Simulation summary

r²SCAN+rVV10//rev-vdW-DF2 gives the elementary step Mo(PF₃)₆* → Mo(PF₃)₅* + PF₃* on Mo(110) at an N precoverage of 4.6 nm⁻² (surface cell area 1.75 nm²) (remark: the same calculation in rev-vdW-DF2 missed its lab check on clean surfaces' barriers; the layer rearranges into a higher form than its reference, and a lower one may exist; an adsorbed state may be short-lived; the search may have missed a lower arrangement of the layer; only an estimate, as no saddle converged) an E_a,rev (from separately adsorbed products) of 4.70 eV.

RPBE//rev-vdW-DF2 predicts that the reaction SiH2Cl2* → SiH2Cl* + Cl* on Si-terminated TaSi2(10-12) precovered with 11.8 Si per nm² (1.53 nm² cell) has an E_a,rev (from separately adsorbed products) of 2.02 eV and a TS energy vs. gas-phase reactant of 1.14 eV.

rev-vdW-DF2 predicts that Si₃H₈* dissociation into SiH₃SiH₂SiH₂* and H* on Si-terminated Mo₃Si(110) with 8.9 preadsorbed Cl atoms per nm² (surface cell area 1.35 nm²) (remark: this method missed its lab check on clean surfaces' barriers; the surface itself rearranges; the layer rearranges into a higher form than its reference, and a lower one may exist; an adsorbed state may be short-lived; the barrier may be too high, as the path starts above the reactants' lowest state; the saddle has no imaginary mode on a rigid slab; the barrier may be too low, as DFT didn't follow the whole path) has an E_a,rev (from separately adsorbed products) of 1.31 eV.

RPBE//rev-vdW-DF2 predicts that the SiH₃CH₃* → CH₃* + SiH₃* step on Si-terminated CoSi₂(111) already holding 3.6 CO* per nm² (surface cell area 1.12 nm²) has an E_a,rev (from separately adsorbed products) of 2.22 eV, a TS energy vs. gas-phase reactant of 2.29 eV and a ΔE_a,app (covered − clean), with gas-phase reference states of 0.19 eV.

optB88-vdW//rev-vdW-DF2 gives the reaction SiH2I2* → SiH2I* + I* on Si-terminated IrSi(011) (axes b < a < c) precovered with 7.6 Si per nm² (1.57 nm² cell) (remark: the same calculation in rev-vdW-DF2 missed its lab check on clean surfaces' barriers; the surface itself rearranges; DFT didn't follow the whole path) an E_a,rev (from separately adsorbed products) of 1.23 eV.

optB88-vdW//rev-vdW-DF2 gives the splitting of surface-bound Si₃H₈ into adsorbed SiH₃SiHSiH₃ and one hydrogen adatom on the silicon-terminated (112) face of tetragonal WSi₂ precovered with 12.9 oxygen atoms per square nanometer (surface cell area 1.24 nm²) (remark: the same calculation in rev-vdW-DF2 missed its lab check on clean surfaces' barriers; the surface itself rearranges; may include a further rebuilding of the surface) an E_a,rev (from separately adsorbed products) of 1.48 eV and a TS energy vs. gas-phase reactant of 0.34 eV.

rev-vdW-DF2 gives the reaction SiHCl3* → SiHCl2* + Cl* on Si-terminated NbSi2(10-12) precovered with 16.3 F per nm² (1.53 nm² cell) (remark: this method missed its lab check on clean surfaces' barriers; the surface itself rearranges; the layer rearranges into a higher form than its reference, and a lower one may exist; an adsorbed state may be short-lived; the layer has a lower arrangement that the search missed; the barrier may be too high, as the path starts above the reactants' lowest state; may include a further rebuilding of the surface) an E_a,rev (from separately adsorbed products) of 2.64 eV.

r²SCAN+rVV10//rev-vdW-DF2 predicts that the reaction SiH2Cl2* → SiH2Cl* + Cl* on Si-terminated MnP-type RhSi(011) (axes b < a < c) precovered with 8.8 Cl per nm² (surface cell area 1.58 nm²) (remark: the same calculation in rev-vdW-DF2 missed its lab check on clean surfaces' barriers; the layer rearranges into a higher form than its reference, and a lower one may exist; an adsorbed state may be short-lived) has an E_a,rev (from separately adsorbed products) of 1.94 eV.

r²SCAN+rVV10//rev-vdW-DF2 predicts that the reaction AlH(CH3)2* → AlH(CH3)* + CH3* on Al/Sc-terminated Al3Sc(111) precovered with 2.5 (MeCp) per nm² (surface cell area 2.03 nm²) (remark: the same calculation in rev-vdW-DF2 missed its lab check on clean surfaces' barriers; the surface itself rearranges; may include a further rebuilding of the surface) has an E_a,rev (from separately adsorbed products) of 0.71 eV and a TS energy vs. gas-phase reactant of -0.80 eV.

r²SCAN+rVV10//rev-vdW-DF2 gives H loss from adsorbed AlH(CH₃)₂ to give Al(CH₃)₂* and H* on the Al/Ni termination of NiAl(110) after preadsorption of 3.2 CH₂CHCH₂/nm² (surface cell area 0.94 nm²) (remark: the same calculation in rev-vdW-DF2 missed its lab check on clean surfaces' barriers; the layer rearranges into a lower form than its reference) an E_a,rev (from separately adsorbed products) of 0.29 eV.

r²SCAN+rVV10//rev-vdW-DF2 gives the splitting of surface-bound SiH₂I₂ into adsorbed SiHI₂ and one hydrogen adatom on the silicon-terminated (112) face of tetragonal MoSi₂ precovered with 5.6 iodine atoms per square nanometer (surface cell area 1.24 nm²) (remark: the same calculation in rev-vdW-DF2 missed its lab check on clean surfaces' barriers; the surface itself rearranges; the layer rearranges into a higher form than its reference, and a lower one may exist; the barrier may be far too high, as the path may not begin at the reactant's lowest pose; the search may have missed a lower arrangement of the layer) an E_a,rev (from separately adsorbed products) of 1.38 eV.

optB88-vdW//rev-vdW-DF2 gives the elementary step HCOOH* → HCO* + OH* on Ru(101̄5) at an O precoverage of 8.9 nm⁻² (surface cell area 1.35 nm²) (remark: the same calculation in rev-vdW-DF2 missed its lab check on clean surfaces' barriers; the layer rearranges into a higher form than its reference, and a lower one may exist; the barrier may be too high, as the path starts above the reactants' lowest state; the search may have missed a lower arrangement of the layer) an E_a,rev (from separately adsorbed products) of 1.02 eV.

r²SCAN+rVV10//rev-vdW-DF2 predicts that the reaction SiH2Cl2* → SiHCl2* + H* on Ru/Si-terminated CsCl-type RuSi(110) precovered with 14.4 Si per nm² (0.97 nm² cell) (remark: the same calculation in rev-vdW-DF2 missed its lab check on clean surfaces' barriers; the surface itself rearranges) has an E_a,rev (from separately adsorbed products) of 1.20 eV.